## C11b CuHf2, neutral V_Hf, in-plane strain: -1% biaxial, plane: (001), cell size: 27 atoms, μ_Cu at the Cu-rich limit
DFT (PBEsol) results
defect formation energy: 3.05 eV